Calculated properties

Cs2InBiI6 (R-3) was studied in PET-OMat-S (machine-learned potential), where its second-order elastic constant C11 equals 15.79 GPa, its second-order elastic constant C12 equals 9.84 GPa, its second-order elastic constant C13 equals 7.61 GPa, its second-order elastic constant C33 equals 11.03 GPa and its second-order elastic constant C44 equals 0.07 GPa. Within EAM (force field), Ti₄Pd₄Au₃ (I4/mmm) (remark: doubtful: it relaxed to a cell whose proportions differ from the given one's by over 8%) is found to have a second-order elastic constant C11 of 146.8 GPa, a second-order elastic constant C12 of 149.2 GPa, a second-order elastic constant C13 of 142.1 GPa, a second-order elastic constant C33 of 149.4 GPa and a second-order elastic constant C44 of 67.62 GPa. TaPd₂Cu (I4/mmm) was studied in EAM (force field) (remark: doubtful: it relaxed to a cell whose proportions differ from the given one's by over 8%), where its second-order elastic constant C11 equals 237.1 GPa, its second-order elastic constant C12 equals 244.5 GPa, its second-order elastic constant C13 equals 161.3 GPa, its second-order elastic constant C33 equals 233.3 GPa and its second-order elastic constant C44 equals 58.84 GPa. Within PBEsol, Cd3SnSe4 (I-42m) (remark: doubtful: the cell is unstable against strain in DFT) is found to have a second-order elastic constant C11 of 54.31 GPa, a second-order elastic constant C12 of 43.24 GPa, a second-order elastic constant C13 of 42.67 GPa, a second-order elastic constant C33 of 53.83 GPa and a second-order elastic constant C44 of -6.97 GPa. Within PET-OMAD-S (machine-learned potential), Mg₄Sc₃TiRh₄Pt₄ (P4̄2m) is found to have a second-order elastic constant C11 of 135.0 GPa, a second-order elastic constant C12 of 160.7 GPa, a second-order elastic constant C13 of 115.0 GPa, a second-order elastic constant C33 of 191.3 GPa, a second-order elastic constant C44 of 72.67 GPa and a maximum zone-centre phonon frequency ω_max of the modelled cell of 342.8 cm⁻¹. Within PET-OMat-S (machine-learned potential), RbLiBr2 (P4/nmm) (remark: doubtful: the cell is unstable against strain in DFT) is found to have a second-order elastic constant C11 of 11.62 GPa, a second-order elastic constant C12 of 31.09 GPa, a second-order elastic constant C13 of 4.75 GPa, a second-order elastic constant C33 of 28.04 GPa and a second-order elastic constant C44 of 4.36 GPa. Within PBEsol, NiAsO₄ (I4₁md) (remark: doubtful: the cell is unstable against strain in DFT) is found to have a second-order elastic constant C11 of 380.6 GPa, a second-order elastic constant C12 of 3.99 GPa, a second-order elastic constant C13 of 169.8 GPa, a second-order elastic constant C33 of 488.7 GPa and a second-order elastic constant C44 of 121.2 GPa. Within MACE-MPA-0 (machine-learned potential), LaCu₃Ge₂ (P6₃/mmc) is found to have a second-order elastic constant C11 of 86.30 GPa, a second-order elastic constant C12 of 143.0 GPa, a second-order elastic constant C13 of 57.50 GPa, a second-order elastic constant C33 of 140.6 GPa and a second-order elastic constant C44 of 18.35 GPa.